VAlO$_3$ (P2$_1$/m), (1 1 0) slab, 10.4 Å thick by HSE06 (remark: not the ground state) → net spin moment 0.40 μB per atom